{"compound": "tantalum disilicide", "space_group": "P6422", "system": "(10-12) face, outer planes as cut: Si/Si2/Si/TaSi at depths of 0.0/0.5/0.9/1.3 Å", "method": "r2SCAN+rVV10//rev-vdW-DF2", "remark": "not checked against measurements", "γ_surf (at mid-range chemical potentials) [J/m2]": 2.4}
{"compound": "6-cation-layer brookite TiO2(001) slab in vacuum", "system": "indexed on a 9.2 × 5.4 × 5.1 Å cell, with 3 H2O taken up on each face per 50 Å² cell", "method": "r2SCAN on r2SCAN+rVV10 geometries", "remark": "the same calculation in r2SCAN+rVV10 missed its lab check", "γ_surf (mean of both faces, relative to the crystal and free H2O at 0 K) [J/m2]": 0.0, "[E(slab + n H2O) − E(bare slab) − n E(H2O)]/n [eV]": -1.170}
{"compound": "a free-standing (001) film of 6 cation layers cut from tetragonal (P42/nmc) ZrO2", "system": "indexed on a 3.6 × 3.6 × 5.2 Å cell, with 2 NH3 taken up on each face per 26 Å² cell", "method": "r2SCAN on r2SCAN+rVV10 geometries", "remark": "not checked against measurements; it may have no barrier to the lower form; only metastable", "γ_surf (mean of both faces, relative to the crystal and free NH3 at 0 K) [J/m2]": 0.4, "relative energy ΔE taking the bulk m-phase (P21/c) and isolated NH3 at 0 K as zero [meV per cation]": 187.5, "[E(slab + n NH3) − E(bare slab) − n E(NH3)]/n [eV]": -0.794}
{"compound": "a free-standing (110) film of 8 cation layers cut from monoclinic (P21/c) HfO2", "system": "with 1 × (O replaced by 2 Cl) on each face per 38 Å² cell", "method": "r2SCAN on r2SCAN+rVV10 geometries", "remark": "not checked against measurements", "γ_surf (mean of both faces, relative to the crystal and free HCl and H2O at 0 K) [J/m2]": 0.7, "energy measured from bulk monoclinic (P21/c) and reservoirs of free HCl and H2O at 0 K [meV per cation]": 215.5, "E_sub per substitution of 2 Cl for one O on the pristine slab, using HCl and producing H2O (negative when energetically favoured) [eV]": -2.207, "magnitude of the vacuum-level offset between the two faces [eV]": 0.00}
{"compound": "unsupported slab model of β-Ga2O3(100) built from 6 cation layers of the C2/m crystal", "system": "indexed on a 12.2 × 3.0 × 5.8 Å cell, 2×1 cell, with 2 × (O replaced by NH) on each face per 35 Å² cell", "method": "one-shot HSE06 on r2SCAN+rVV10 orbitals and geometries", "remark": "not checked against measurements", "γ_surf (mean of both faces, relative to the crystal and free NH3 and H2O at 0 K) [J/m2]": 0.9, "energy relative to the bulk β (C2/m) phase and free NH3 and H2O at 0 K [meV per cation]": 158.8, "surface functionalization energy per O replaced by NH (from the bare film, reactant NH3, byproduct H2O, negative if downhill) [eV]": 0.359}
{"compound": "lead", "space_group": "Fm-3m", "system": "(9 -1 1) face, unreconstructed, vicinal to (100)", "method": "RPBE on rescaled PBEsol geometries", "remark": "not checked against measurements", "γ_surf [J/m2]": 0.3}
{"compound": "M-phase (P21/c) Hf0.5Zr0.5O2 (001) film with 8 layers of metal ions and vacuum on both sides", "system": "Hf and Zr in alternate planes, with 2 × (O replaced by 2 F) on each face per 27 Å² cell", "method": "HSE06 on r2SCAN+rVV10 geometries", "remark": "not checked against measurements", "γ_surf (mean of both faces, relative to the crystal and free HF and H2O at 0 K) [J/m2]": -1.0, "energy measured from bulk monoclinic (P21/c) and reservoirs of free HF and H2O at 0 K [meV per cation]": -202.7, "E(parent bulk) − E(monoclinic P21/c bulk) [meV per cation]": 0.1, "E_sub per substitution of 2 F for one O on the pristine slab, using HF and producing H2O (negative when energetically favoured) [eV]": -2.093, "magnitude of the vacuum-level offset between the two faces [eV]": 0.11, "ionisation energy minus that of the adsorbate-free film (taken from the bulk valence band edge, mean of both sides) [eV]": 1.89}
{"compound": "unsupported orthorhombic SnO2(100) film (α-PbO2 type, Pbcn, 8 cation layers)", "system": "indexed on a 4.7 × 5.7 × 5.2 Å cell, bare", "method": "r2SCAN+rVV10", "remark": "not checked against measurements", "γ_surf (mean of both faces) [J/m2]": 2.1, "energy above the bulk P42/mnm rutile phase [meV per cation]": 543.6, "E_bulk(parent crystal) − E_bulk(rutile, P42/mnm) [meV per cation]": 41.3, "magnitude of the vacuum-level offset between the two faces [eV]": 0.00}
{"compound": "free-standing (100) film of 8 cation layers cut from body-centred tetragonal (P42/mnm) AlN", "system": "indexed on a 5.3 × 5.3 × 3.1 Å cell, bare", "method": "PBEsol on r2SCAN+rVV10 geometries", "remark": "not checked against measurements", "γ_surf (mean of both faces) [J/m2]": 1.7, "excess energy over wurtzite bulk (P63mc) [meV per cation]": 292.9, "energy of the crystal that it was cut from relative to the bulk wurtzite (P63mc) phase [meV per cation]": 76.8, "magnitude of the vacuum-level offset between the two faces [eV]": 0.00}
{"compound": "nickel disilicide", "system": "(1 1 0) face, fluorite structure, unreconstructed, terrace ending in a whole Si-Ni-Si layer, vicinal to (111), lowest-energy edge termination in PBEsol at midway chemical potentials, whose least coordinated atom is Ni with 6 neighbours, stoichiometric", "method": "RPBE on rescaled PBEsol geometries", "remark": "not checked against measurements", "γ_surf [J/m2]": 0.9}
{"compound": "unsupported monoclinic θ-Al2O3(100) film (C2/m, 6 cation layers)", "system": "indexed on a 11.8 × 2.9 × 5.6 Å cell, at +2% biaxial strain, bare", "method": "r2SCAN on r2SCAN+rVV10 geometries", "remark": "not checked against measurements", "γ_surf (mean of both faces, relative to the equally strained crystal) [J/m2]": 0.9, "energy relative to the bulk α (corundum, R-3c) phase without strain [meV per cation]": 227.6, "energy of the equally strained crystal that it was cut from relative to the bulk α (corundum, R-3c) phase without strain [meV per cation]": 71.1, "magnitude of the vacuum-level offset between the two faces [eV]": 0.00}
{"compound": "free-standing GeO2 in the rutile structure (P42/mnm, (001) slab, thickness = 6 cation layers)", "system": "bare", "method": "LDA on r2SCAN+rVV10 geometries", "remark": "not checked against measurements", "γ_surf (mean of both faces) [J/m2]": 2.4, "energy above the bulk P42/mnm rutile phase [meV per cation]": 980.6, "magnitude of the vacuum-level offset between the two faces [eV]": 0.00}
{"compound": "titanium nitride", "space_group": "Fm-3m", "system": "(3 3 2) face, unreconstructed, vicinal to N-ended (111), lowest-energy edge termination in PBEsol at midway chemical potentials, whose least coordinated atom is N with 3 neighbours, with 0.67 fewer N atoms per period than the crystal and its terraces would have", "method": "DFT-PBEsol", "remark": "not checked against measurements", "γ_surf (chemical potentials midway between the pure elements' limits) [J/m2]": 3.5}
{"compound": "nickel monoaluminide", "space_group": "Pm-3m", "system": "(5 5 -1) face, unreconstructed, vicinal to (110), lowest-energy edge termination in PBEsol at midway chemical potentials, whose least coordinated atom is Al with 7 neighbours, with 0.5 more Al atoms per period than the crystal and its terraces would have", "method": "DFT-PBEsol", "remark": "not checked against measurements", "γ_surf (chemical potentials midway between the pure elements' limits) [J/m2]": 1.9}
{"compound": "a free-standing (0001) film of 3 cation layers cut from wurtzite (P63mc) GaN", "system": "2×2 cell, with 1 × (N³⁻ added on the positive face and N³⁻ taken off on the negative face) per 35 Å² cell", "method": "LDA on r2SCAN+rVV10 geometries", "remark": "not checked against measurements; unsure, as the film's gap is nearly or fully closed in r2SCAN+rVV10", "γ_surf (mean of both faces) [J/m2]": 2.8, "excess energy over wurtzite bulk (P63mc) [meV per cation]": 1026.0, "vacuum level offset ΔE_vac (positive polar face minus negative polar face) [eV]": -0.74}
{"compound": "Cu", "space_group": "Fm-3m", "system": "(650) surface, unreconstructed, vicinal to (110)", "method": "LDA on rescaled PBEsol geometries", "remark": "not checked against measurements", "γ_surf [J/m2]": 2.1, "measured": "Cu (Fm-3m): mean surface energy 1.7 J/m² (solid-vapor)"}
{"compound": "hafnium monosilicide", "space_group": "Pnma", "system": "(2 0 1) face, outer planes as cut: Hf/HfSi/Si/Si at depths of 0.0/0.6/1.2/1.5 Å, axes: 6.9 × 3.8 × 5.2 Å", "method": "optB88-vdW//rev-vdW-DF2", "remark": "not checked against measurements", "γ_surf [J/m2]": 2.4}